When an O atom (bonded to 2 In and 2 Zn at 1.90 to 2.17 Å) in amorphous InGaZnO4 of low density (5.24 g/cm³) (defect-free, quenched sample 6) is calculated with r²SCAN (remark: such values missed their lab check; a learned potential made the glass), the ¹⁷O NMR quadrupolar coupling parameter C_Q is 2.03 MHz and the quadrupolar asymmetry parameter η$_Q$ is 0.55.